Crystal & Symmetry & Theory & Volume [Å³/atom] \\
\hline
Sr$_8$P$_5$ & C2/m & r2SCAN+rVV10 & 37.5 \\
K4Pa3USe8 & R-3m & r2SCAN+rVV10 & 29.1 \\
ZrPd$_8$Zn$_2$ & C2/m & DFT-r2SCAN & 15.1 \\
W$_7$Mo$_4$Cr & P1 & DFT-r2SCAN & 15.6 \\